Simulation summary

Calculations on the reaction C5HF6O2* + H2 → Hhfac + H* at a full inhibitor layer of hexafluoroacetylacetone (enol) (bound by Hhfac → C5HO2F6* + ½ H2; 2.8 per nm²) on bare TiN(100) surface (slab cell with a surface area of 1.78 nm²) with RPBE//r²SCAN+rVV10 (remark: r2SCAN+rVV10 missed its lab check on layers' densities and losses; a higher saddle may lie on the way; an unconfirmed saddle; its electronic state is in doubt) yield an activation barrier from the adsorbed state of 1.46 eV and a transition-state energy relative to the separated reactants of 1.62 eV. Calculations on the reaction Si3H8 → SiH2(SiH3)* + SiH3* on amorphous HfO<sub>2</sub> surface with an OH density of 6.7 nm⁻² (slab cell with a surface area of 1.19 nm²) with optB88-vdW//r²SCAN+rVV10 (remark: r2SCAN+rVV10 missed its lab check on barriers; a higher saddle may lie on the way; a lower path may exist; one patch of a glass that a learned potential made; other bonds change too) yield an activation barrier from the adsorbed state of 1.22 eV and a transition-state energy relative to the separated reactants of 0.34 eV. With rev-vdW-DF2//r²SCAN+rVV10, we obtain for the reaction O-H* + MoO2Cl2 → O-MoOCl2(OH)* on Si<sub>0.5</sub>Ge<sub>0.5</sub>(100) terminated with OH on the Si atom and H on the Ge atom of every dimer, on alternate sides of the row (slab cell with a surface area of 1.22 nm²) (remark: r2SCAN+rVV10 missed its lab check on barriers; a lower, reacted state exists; one random arrangement of the alloy) an activation barrier from the adsorbed state of 0.87 eV. With r²SCAN+rVV10, we obtain for the reaction Co(CO)2* + H2 → CoH(CO)2* + H* (with that H on an atom that held the fragment) on CpCo(CO)2-exposed amorphous Al<sub>2</sub>O<sub>3</sub> (7.2 OH·nm⁻²) carrying O-Co(CO)<sub>2</sub>* from reaction with O-H*, with CpH released (slab cell with a surface area of 1.11 nm²) (remark: not checked against measurements; one patch of a glass that a learned potential made; the slab has a lower form) an activation barrier from the adsorbed state of 0.88 eV, a transition-state energy relative to the separated reactants of 0.77 eV and a reaction energy to the adsorbed products, relative to the separated reactants of 0.30 eV. With HSE06-D3(BJ)//r²SCAN+rVV10, we obtain for the reaction O-H* + Ru(C6H6)(chd) → O-Ru(C6H6)(chd·H)* (Ru(C6H6)(chd) = (benzene)(1,3-cyclohexadiene)ruthenium) on β-Si<sub>3</sub>N<sub>4</sub>(0001) slab carrying 6.0 OH and 6.0 NH surface groups per nm² (slab cell with a surface area of 1.50 nm²) (remark: r2SCAN+rVV10 missed its lab check on barriers; a lower path may exist; the saddle may be that of another motion; the slab has a lower form) an activation barrier from the adsorbed state of 0.82 eV and a transition-state energy relative to the separated reactants of 0.03 eV. Calculations on the reaction C3H9Si* + HNMe2 → C5H15NSi + H* (HNMe2 = dimethylamine) at a full inhibitor layer of (dimethylamino)trimethylsilane (bound by SiMe3(NMe2) + H* → SiC3H9* + C2H7N; 0.7 per nm²) on SiOCH, modeled as methylated amorphous SiO<sub>2</sub> with 2.8 Si-CH<sub>3</sub> and 1.4 OH per nm² (slab cell with a surface area of 1.45 nm²) with rev-vdW-DF2//r²SCAN+rVV10 (remark: r2SCAN+rVV10 missed its lab check on layers' densities and losses; a higher saddle may lie on the way; one patch of a glass that a learned potential made; the slab may have a lower form) yield an activation barrier from the adsorbed state of 0.99 eV and a transition-state energy relative to the separated reactants of 0.67 eV. Calculations on the reaction O-H* + MoCl5 → O-MoCl4* + HCl on Si(100)-(2×1), with one OH and one H on each dimer, and every OH on the same side of the row (1.18 nm² cell) with rev-vdW-DF2//r²SCAN+rVV10 (remark: r2SCAN+rVV10 missed its lab check on barriers; a lower, reacted state exists; includes a surface proton's move; other bonds change too) yield an activation barrier from the adsorbed state of 0.72 eV. With HSE06-D3(BJ)//r²SCAN+rVV10, we obtain for the reaction Ru(EtCp)* + H2 → RuH(EtCp)* + H* (with that H on an atom that held the fragment) on amorphous MoO3 with 4.1 OH per nm² (a model of molybdenum's native oxide), carrying the product of O-H* + Ru(EtCp)(dmpd) → O-Ru(EtCp)* + Hdmpd (1.46 nm² cell) (remark: not checked against measurements; from a constrained structure, not a true saddle; one patch of a glass that a learned potential made; the precursor's own reaction is doubtful) an activation barrier from the adsorbed state of 0.67 eV and a transition-state energy relative to the separated reactants of 0.55 eV. Calculations on the reaction Ta(NtBu)(NMe2)3 → Ta(NtBu)(NMe2)2* + NMe2* (Ta(NtBu)(NMe2)3 = (tert-butylimido)tris(dimethylamido)tantalum) at a full inhibitor layer of (dimethylamino)trimethylsilane (bound by SiMe3(NMe2) → SiC5H14N* + ½ H2; 1.9 per nm²) on bare Ru(0001) (1.57 nm² cell) with rev-vdW-DF2//r²SCAN+rVV10 (remark: not checked against measurements; from a constrained structure, not a true saddle; the inhibitors move aside, over an unknown barrier) yield an activation barrier from the adsorbed state of 2.46 eV. Calculations on the reaction SiMe2Cl2 → SiMe2Cl* + Cl* (SiMe2Cl2 = dichlorodimethylsilane) on bare Cu(111) (0.88 nm² cell) with rev-vdW-DF2//r²SCAN+rVV10 (remark: r2SCAN+rVV10 missed its lab check on barriers) yield an activation barrier from the adsorbed state of 0.90 eV and a transition-state energy relative to the separated reactants of 0.51 eV.